* Li2Pd3O7 [P3, trigonal]: an optimally tuned hybrid with spin-orbit coupling calculated band gap 2.88 eV